Calculated properties

SiC (silicon carbide) (Ama2), (100) face, 4.3 Å thick film | PBEsol | mean NN distance: 1.739 angstrom | film thickness (nucleus to nucleus): 4.277 angstrom | shortest interatomic contact: 1.544 angstrom
Al2NP (R3m), (11-20) surface, 10.3 Å film | PBEsol | CBM depth below vacuum: 4.2 eV
SrAl2Si2 (P-3m1), (11-20) surface, 4.2 Å film | PBE+D4 | CBM depth below vacuum: 3.4 eV
SnSiGe2 (Pmn21), (100) face, 6.2 Å thick hydrogen-passivated film | r²SCAN | surface energy γ relative to the bulk crystal and gas-phase H2: 0.288 J/m2
CdHgZn2Se3S (Pm) | PBEsol | density: 6.060 g/cm³ | mean NN distance: 2.457 angstrom | lattice parameter a: 7.059 angstrom | b-axis lattice constant: 4.083 angstrom | c-axis length: 7.172 angstrom | β angle of the conventional unit cell: 109.1 degrees
Ga4Se3S (Pm), As atom occupying a Se lattice site (As_Se) (site 3 of 3), site fraction 1/12 | r²SCAN+D3(BJ) | calculated largest energy gap near the Fermi level: 1.189 eV | calculated gap between the highest occupied and lowest unoccupied levels: 0.000 eV
AuCuSn2 (P312) | LDA (remark: doubtful: it includes the strain energy of another functional's geometry) | formation energy: -0.1 eV/atom
Ta2NbW5C2N6 (I4mm) | PBE (remark: doubtful: it includes the strain energy of another functional's geometry) | alloy formation enthalpy from the P4mm parent compounds TaNb3CN3 and TaW3CN3: 2.433 meV per atom
Mg2SnGeO6 (R3) | PBE+D3 | calculated largest energy gap near the Fermi level: 2.872 eV | calculated gap between the highest occupied and lowest unoccupied levels: 2.872 eV
NbWMo2Ge4Si4 (P1) | revTPSS | mean density of states in a window of roughly ±0.4 eV centred on EF: 0.268 states/eV per atom
HfTiO4 (hafnium titanate) (Pmc21), Nb atom occupying a Ti lattice site (Nb_Ti), site fraction 1/4 | vdW-DF (remark: doubtful: it includes the strain energy of another functional's geometry) | ΔE_sub: 1.8 eV
GaAl3N3P (P3m1), (11-20) surface, 5.0 Å film | revPBE | IP: 5.0 eV
Nb2CN (R-3m) | r²SCAN | mean density of states in a window of roughly ±0.4 eV centred on EF: 0.301 states/eV per atom
NiCu5 (C2/m), (100) face, 8.2 Å thick film | r²SCAN+rVV10 | E_vac − EF: 4.9 eV
PNbO4 (Pna21) | PBEsol (remark: doubtful) | direction-averaged hole mass mh (harmonic mean): 2.692 m_0
InGaZnO4 (R3m), Cd substituting for Ga, 1 in 4 | PBE+D3(BJ) (remark: doubtful) | net spin magnetization integrated over the cell: 0.000 μ_B | highest spin magnetic moment among all atomic sites: 0.000 μ_B
MgCdCl4 (C2/m) | LDA | direction-averaged hole mass mh (harmonic mean): 1.396 m_0
BN (boron nitride) (F-43m), (110) face, 7.6 Å thick film | WC | CBM depth below vacuum: 4.1 eV; vs experiment: BN (cubic, F-43m): electron affinity -0.3 eV
ScInN2 (R-3m) | PBEsol | C13: 106.5 GPa | C33: 363.9 GPa | C44: 88.43 GPa
Al2Cu, (101)-cut slab, about 10 Å thick, with platinum in place of the outermost copper | PBEsol | E_vac − EF: 4.7 eV
HfTiIr2Si4 (Pm) | PBEsol | lattice parameter a: 4.686 angstrom | b-axis lattice constant: 3.865 angstrom | c-axis length: 6.407 angstrom
Pb2SiGeSn2 (P3m1) | PBEsol | mean density of states in a window of roughly ±0.4 eV centred on EF: 0.183 states/eV per atom | alloy formation enthalpy from the P3m1 parent compounds Si3GeSn2 and Pb3GeSn2: 61.77 meV per atom
YSc3InN5 (R3m), O substituting for N (site 5 of 5), 1 in 20 | r²SCAN | calculated largest energy gap near the Fermi level: 0.894 eV | calculated gap between the highest occupied and lowest unoccupied levels: 0.000 eV
BiSbTe3 (R3m), sheet, 1 layer | PBE+D3(BJ) | electron band mass: 0.10 m_0
InGa3O6 (R3), Sc atom occupying an In lattice site (Sc_In), site fraction 1/4 | AM05 (remark: doubtful: it includes the strain energy of another functional's geometry) | ΔE_sub: -5.1 eV
Co2PtAl (Pmmm), (110) face, 8.5 Å thick film | PBE (remark: doubtful: it includes the strain energy of another functional's geometry) | surface formation energy: 1.6 J/m2
SnWO5 (Pm) | rSCAN (remark: doubtful) | direction-averaged hole mass mh (harmonic mean): 2.367 m_0
GeSi6 (Cm) | r²SCAN | lattice parameter a: 6.699 angstrom | b-axis lattice constant: 3.867 angstrom | c-axis length: 22.21 angstrom
ZnCdC2O6 (R-3), neutral C vacancy, 40-atom cell | r²SCAN | net spin magnetization integrated over the cell: 4 μ_B | highest spin magnetic moment among all atomic sites: 1.125 μ_B
perovskite barium zirconium sulfide (Pnma), (001) face, 6.9 Å thick film | PBEsol | mean NN distance: 2.553 angstrom | film thickness (nucleus to nucleus): 6.202 angstrom | shortest interatomic contact: 2.337 angstrom
rocksalt yttrium arsenide, (001) face, 8.7 Å thick film | PBE | surface formation energy: 0.7 J/m2
CaMgH4 (I41md) | PET-OMat-S (machine-learned potential) | maximum zone-centre phonon frequency ω_max of the modelled cell: 1380 cm-1